- Ba4P2O (space group Cmce), (110) surface, 6.5 Å film: HSE06 ionization potential (IP) 2.76 eV
- orthorhombic MgHN (space group Ama2), (110) surface, t<sub>film</sub> = 3.5 Å: PBEsol ionization potential (IP) 4.44 eV
- trigonal SrRu<sub>2</sub>O<sub>6</sub> (space group P-31m), (11-20) surface, t<sub>film</sub> = 10.5 Å: r²SCAN ionization potential (IP) 5.16 eV
- Ba2SeTe (space group Pmmn), (010) surface, 10.2 Å film: HSEsol ionization potential (IP) 4.66 eV
- brookite TiO<sub>2</sub>, (010) surface, t<sub>film</sub> = 4.6 Å: PBEsol ionization potential (IP) 8.09 eV; vs experiment: TiO2 (anatase, I41/amd): ionisation energy = 7.3 eV (valence band maximum relative to vacuum)
- tetragonal AgCd<sub>2</sub>AlO<sub>4</sub> (space group I-42m), (100) surface, t<sub>film</sub> = 5.1 Å: r²SCAN ionization potential (IP) 6.36 eV
- orthorhombic RaMg<sub>2</sub>S<sub>3</sub> (space group Immm), (010) surface, t<sub>film</sub> = 13.0 Å: HLE16 ionization potential (IP) 5.71 eV
- LiO (space group P-6m2), (11-20) surface, 6.2 Å film: r2SCAN+D4 ionization potential (IP) 3.95 eV
- HfSeTe (space group F-43m), (001) surface, 10.9 Å film: MS-PBEl ionization potential (IP) 5.12 eV
- rhombohedral LiInSe<sub>2</sub> (space group R-3m), (10-10) surface, t<sub>film</sub> = 6.7 Å: mBEEF ionization potential (IP) 6.31 eV
- Pb<sub>3</sub>Sn<sub>2</sub>Se<sub>5</sub>, (010) film, roughly 9 Å in thickness, a {100} face of the cubic parent, outermost tin substituted with zinc: LDA ionization potential (IP) 4.84 eV
- H<sub>2</sub>P<sub>2</sub>ZrO<sub>6</sub>, sheet: LDA ionization potential (IP) 6.78 eV
- monoclinic ordered Hf<sub>0.5</sub>Ti<sub>0.5</sub>Se<sub>2</sub> (space group C2/m), sheet, 1 layer thick: HSE12 (remark: doubtful: this k-mesh is coarse for a metal) ionization potential (IP) 5.91 eV
- Fe5O8 (space group C2/m), (100) surface, 9.5 Å film: HSE12s (remark: doubtful: this k-mesh is coarse for a metal) ionization potential (IP) 5.86 eV
- half-Heusler TiIrAs, (110) surface, t<sub>film</sub> = 10.4 Å: HSE06 ionization potential (IP) 4.45 eV
- monoclinic Tl<sub>2</sub>HfSe<sub>3</sub> (space group P2<sub>1</sub>/m), (010) surface, t<sub>film</sub> = 5.9 Å: HISS ionization potential (IP) 5.92 eV
- Cs2SrMnBr6 (space group P-3m1), (10-10) surface, 6.7 Å film: r²SCAN ionization potential (IP) 5.37 eV
- hexagonal BaPtTe (space group P6<sub>3</sub>/mmc), (11-20) surface, t<sub>film</sub> = 6.9 Å: r²SCAN ionization potential (IP) 3.63 eV
- Ra2PdO3 (space group Immm), (001) surface, 20.2 Å film: HSE12s (remark: doubtful: this k-mesh is coarse for a metal) ionization potential (IP) 3.14 eV
- trigonal ordered In<sub>0.25</sub>Al<sub>0.75</sub>As<sub>0.5</sub>Sb<sub>0.5</sub> (space group P3m1), (11-20) surface, t<sub>film</sub> = 10.6 Å: HSE06 ionization potential (IP) 5.15 eV
- trigonal ordered Rb<sub>0.5</sub>K<sub>0.5</sub>AgTe (space group P-3m1), (11-20) surface, t<sub>film</sub> = 11.8 Å: SG4 ionization potential (IP) 4.20 eV
- monoclinic FeSbSe (space group P2<sub>1</sub>/c), (010) surface, t<sub>film</sub> = 6.0 Å: WC ionization potential (IP) 4.62 eV
- orthorhombic CsPSSe<sub>2</sub> (space group Immm), (110) surface, t<sub>film</sub> = 11.4 Å: HSE06 ionization potential (IP) 5.52 eV
- tetragonal Li<sub>2</sub>ZnSiS<sub>4</sub> (space group I-4), (100) surface, t<sub>film</sub> = 13.8 Å: r2SCAN+D4 ionization potential (IP) 6.55 eV
- orthorhombic Mg<sub>2</sub>SiO<sub>4</sub> (space group Fddd), (001) surface, t<sub>film</sub> = 8.1 Å: HISS ionization potential (IP) 8.56 eV
- monoclinic NaPSe<sub>3</sub> (space group C2/m), (110) surface, t<sub>film</sub> = 12.0 Å: r²SCAN ionization potential (IP) 5.69 eV
- PbSn5Se6 (space group C2/m), (010) surface, 12.7 Å film: r2SCAN+rVV10 ionization potential (IP) 4.72 eV
- tetragonal AgCd<sub>2</sub>AlS<sub>4</sub> (space group I-42m), (100) surface, t<sub>film</sub> = 14.3 Å: LDA ionization potential (IP) 6.27 eV
- monoclinic In<sub>2</sub>TiF<sub>6</sub> (space group C2/m), (010) surface, t<sub>film</sub> = 3.8 Å: r²SCAN ionization potential (IP) 6.79 eV
- KNaZnSe2 (space group C2/c), (001) surface, 5.4 Å film: LDA ionization potential (IP) 4.44 eV
- monoclinic IrSb<sub>2</sub> (space group P2<sub>1</sub>/c), (010) surface, t<sub>film</sub> = 6.6 Å: LDA ionization potential (IP) 4.76 eV
- GaAl4N5 (space group I-4), (100) surface, 10.4 Å film: LDA ionization potential (IP) 5.96 eV